Task: estimate the r2SCAN result for O vacancy in the vicinity of the a-In₃GaZn₂O₈/a-HfO₂ interface (0.5 Å into the amorphous In3GaZn2O8 from interface 1, at a site bonded to 1 Ga + 1 Hf + 1 Zn) (remark: one site in one model; the glass itself may hold the carrier; a lower structure may be missing; the same calculation in HSE06 missed its lab check).
Answer: ε(+2/0) − E_VBM, a-In₃GaZn₂O₈ 0.87 eV

Task: estimate the r2SCAN result for O vacancy in the vicinity of the a-In₃GaZn₂O₈/a-Al₂O₃ interface (4.2 Å into the amorphous In3GaZn2O8 from interface 2, at a site bonded to 3 In) (remark: one site in one model; one charge is only metastable; the defect moves or rebonds away from this site; not converged with the cell's size; a lower structure may be missing; the same calculation in HSE06 missed its lab check).
Answer: ε(+2/+1) − E_VBM, a-In₃GaZn₂O₈ 2.57 eV